Simulation summary

With HISS + transition-state theory with a kT/h prefactor, we obtain for V_N near the Si₂N₂O/Si(001) interface (1.4 Å into the amorphous Si2N2O from interface 1, total charge +2, reaction: H in the N vacancy → the vacancy + H on a nearby anion) (remark: one path at one site in one model; the products have a lower arrangement; not checked against measurements) a decadic logarithm of the ZPVE-corrected rate constant of the reverse reaction in s⁻¹ at 125 °C of 4.3 and a decadic logarithm of the ZPVE-corrected rate constant of the reverse reaction in s⁻¹ at 400 °C of 8.0.

Calculations on a regular Si-Si bond near the interface of SiO2 on Si(001) (0.2 Å into the amorphous SiO2 from interface 2, total charge +1, reaction: Si-H-Si → Si-Si + H on a nearby anion) with HSE06 + transition-state theory with a kT/h prefactor (remark: one path at one site in one model; the products have a lower arrangement; not checked against measurements) yield a decadic logarithm of the ZPVE-corrected rate constant of the reverse reaction in s⁻¹ at 125 °C of -0.7 and a decadic logarithm of the ZPVE-corrected rate constant of the reverse reaction in s⁻¹ at 400 °C of 5.1.

Calculations on threefold-coordinated Si atom bonded to two Si and one O, close to the interface of HfO₂/SiO₂ on Si(001) (0.6 Å into the Si from interface 1, the upper (001) face of Si against SiO2, total charge 0, reaction: Si-H → bare Si + H on a nearby anion) with RPBE + transition-state theory with a kT/h prefactor (remark: one path at one site in one model; the products have a lower arrangement; the same calculation in HSE06 missed its lab check) yield a decadic logarithm of the ZPVE-corrected rate constant of the reverse reaction in s⁻¹ at 125 °C of 10.2 and a decadic logarithm of the ZPVE-corrected rate constant of the reverse reaction in s⁻¹ at 400 °C of 11.6.

With HISS + transition-state theory with a kT/h prefactor, we obtain for a threefold-coordinated Si atom bonded to two O and one Si near the interface of SiO₂ on Si₀.₇₅Ge₀.₂₅(110) strained to the in-plane lattice constant of Si (1.4 Å into the amorphous SiO2 from interface 1, total charge +1, reaction: Si-H → bare Si + H in a nearby bond) (remark: one path at one site in one model; the same calculation in HSE06 missed its lab check) a decadic logarithm of the ZPVE-corrected rate constant of the reverse reaction in s⁻¹ at 125 °C of 6.3 and a decadic logarithm of the ZPVE-corrected rate constant of the reverse reaction in s⁻¹ at 400 °C of 9.3.

Calculations on oxygen vacancy (V_O) close to the interface between amorphous HfO₂ and amorphous Al₂O₃ (5.5 Å into the amorphous HfO2 from interface 1, total charge +2, reaction: H in the O vacancy + H on a nearby anion → the vacancy + H2) with r2SCAN + transition-state theory with a kT/h prefactor (remark: one path at one site in one model; not checked against measurements) yield a decadic logarithm of the ZPVE-corrected rate constant of the reverse reaction in s⁻¹ at 125 °C of 10.5 and a decadic logarithm of the ZPVE-corrected rate constant of the reverse reaction in s⁻¹ at 400 °C of 11.7.

With r2SCAN+rVV10 + transition-state theory with a kT/h prefactor, we obtain for an N(Si)2(Ga) dangling-bond defect near the interfaces of Si₃N₄ with the polar faces of Al₀.₂₅Ga₀.₇₅N (1.1 Å into the amorphous Si3N4 from interface 1, the metal face, (0001), of Al0.25Ga0.75N against Si3N4, total charge 0, reaction: N-H + H′2 → N-H′ + HH′) (remark: one path at one site in one model; an end point may not be fully relaxed; more than one step, with one saddle converged; not checked against measurements) a decadic logarithm of the ZPVE-corrected rate constant of the reverse reaction in s⁻¹ at 125 °C of -9.2 and a decadic logarithm of the ZPVE-corrected rate constant of the reverse reaction in s⁻¹ at 400 °C of 0.1.

With HISS + transition-state theory with a kT/h prefactor, we obtain for an O vacancy near the interface of amorphous HfO2 on amorphous In3GaZn2O8 (0.5 Å into the amorphous In3GaZn2O8 from interface 2, total charge +1, reaction: H in the O vacancy → the vacancy + H on a nearby anion) (remark: one path at one site in one model; the products have a lower arrangement; not checked against measurements) a decadic logarithm of the ZPVE-corrected rate constant of the reverse reaction in s⁻¹ at 125 °C of 8.1 and a decadic logarithm of the ZPVE-corrected rate constant of the reverse reaction in s⁻¹ at 400 °C of 10.3.

Calculations on regular Si-O bond near the a-HfO₂/a-SiO₂ interface (1.3 Å into the amorphous SiO2 from interface 1, total charge 0, reaction: Si-O + H2 → Si-H + H-O) with RPBE + transition-state theory with a kT/h prefactor (remark: one path at one site in one model; the products have a lower arrangement; not checked against measurements) yield a decadic logarithm of the ZPVE-corrected rate constant of the reverse reaction in s⁻¹ at 125 °C of 2.0 and a decadic logarithm of the ZPVE-corrected rate constant of the reverse reaction in s⁻¹ at 400 °C of 6.7.

With RPBE + transition-state theory with a kT/h prefactor, we obtain for oxygen vacancy (V_O) close to the interface between amorphous HfO₂ and amorphous InGaZn₄O₇ (0.8 Å into the amorphous HfO2 from interface 2, total charge 0, reaction: the O vacancy + H2 → 2 H on its cations) (remark: one path at one site in one model; not checked against measurements) a decadic logarithm of the ZPVE-corrected rate constant of the reverse reaction in s⁻¹ at 125 °C of 8.9 and a decadic logarithm of the ZPVE-corrected rate constant of the reverse reaction in s⁻¹ at 400 °C of 10.8.

Calculations on oxygen vacancy (V_O) close to the interface between amorphous Al₂O₃ and amorphous InGaZn₄O₇ (1.9 Å into the amorphous Al2O3 from interface 1, total charge +2, reaction: H in the O vacancy + H on a nearby anion → the vacancy + H2) with HISS + transition-state theory with a kT/h prefactor (remark: one path at one site in one model; not checked against measurements) yield a decadic logarithm of the ZPVE-corrected rate constant of the reverse reaction in s⁻¹ at 125 °C of 5.9 and a decadic logarithm of the ZPVE-corrected rate constant of the reverse reaction in s⁻¹ at 400 °C of 9.0.

With HISS + transition-state theory with a kT/h prefactor, we obtain for regular Hf-O bond near the a-HfO₂/a-InGa₃Zn₂O₈ interface (3.0 Å into the amorphous HfO2 from interface 1, total charge 0, reaction: Hf-O + H2 → Hf-H + H-O) (remark: one path at one site in one model; the products have a lower arrangement; not checked against measurements) a decadic logarithm of the ZPVE-corrected rate constant of the reverse reaction in s⁻¹ at 125 °C of 9.8 and a decadic logarithm of the ZPVE-corrected rate constant of the reverse reaction in s⁻¹ at 400 °C of 11.3.

Calculations on oxygen vacancy (V_O) close to the interface between amorphous HfO₂ and amorphous In₂O₃ (0.3 Å into the amorphous In2O3 from interface 2, total charge 0, reaction: the O vacancy + H2 → 2 H on its cations) with RPBE + transition-state theory with a kT/h prefactor (remark: one path at one site in one model; an end point may not be fully relaxed; not checked against measurements) yield a decadic logarithm of the ZPVE-corrected rate constant of the reverse reaction in s⁻¹ at 125 °C of 7.7 and a decadic logarithm of the ZPVE-corrected rate constant of the reverse reaction in s⁻¹ at 400 °C of 10.1.

With HISS + transition-state theory with a kT/h prefactor, we obtain for oxygen atom at a regular site near the amorphous Al₂O₃/amorphous InGaZnO₄ interface (2.0 Å into the amorphous Al2O3 from interface 1, total charge +1, reaction: O-H → H on another O, sought towards the channel's middle) (remark: one path at one site in one model; not checked against measurements) a decadic logarithm of the ZPVE-corrected rate constant of the reverse reaction in s⁻¹ at 125 °C of 8.7 and a decadic logarithm of the ZPVE-corrected rate constant of the reverse reaction in s⁻¹ at 400 °C of 10.7.

With RPBE + transition-state theory with a kT/h prefactor, we obtain for a threefold-coordinated Si with two C and one N neighbours and an unpaired dangling bond, near the nitrided SiO₂/4H-SiC(112̄0) interface (0.6 Å into the 4H-SiC from interface 2, total charge 0, reaction: Si• + H2O → Si-OH + H) (remark: one path at one site in one model; the bonds that change differ from those named; an end point may not be fully relaxed; not checked against measurements) a decadic logarithm of the ZPVE-corrected rate constant of the reverse reaction in s⁻¹ at 125 °C of 6.2 and a decadic logarithm of the ZPVE-corrected rate constant of the reverse reaction in s⁻¹ at 400 °C of 9.1.

With HISS + transition-state theory with a kT/h prefactor, we obtain for oxygen vacancy (V_O) close to the interface between amorphous HfO₂ and amorphous InGaZnO₄ (0.5 Å into the amorphous InGaZnO4 from interface 2, total charge 0, reaction: the O vacancy + H2 → 2 H on its cations) (remark: one path at one site in one model; the H2 is bound to the site; not checked against measurements) a decadic logarithm of the ZPVE-corrected rate constant of the reverse reaction in s⁻¹ at 125 °C of 1.1 and a decadic logarithm of the ZPVE-corrected rate constant of the reverse reaction in s⁻¹ at 400 °C of 6.1.

With r2SCAN + transition-state theory with a kT/h prefactor, we obtain for oxygen vacancy (V_O) close to the interface between amorphous Al₂O₃ and amorphous InGa₃Zn₂O₈ (0.3 Å into the amorphous InGa3Zn2O8 from interface 1, total charge 0, reaction: the O vacancy + H2 → 2 H on its cations) (remark: one path at one site in one model; the products have a lower arrangement; not checked against measurements) a decadic logarithm of the ZPVE-corrected rate constant of the reverse reaction in s⁻¹ at 125 °C of 4.7 and a decadic logarithm of the ZPVE-corrected rate constant of the reverse reaction in s⁻¹ at 400 °C of 8.3.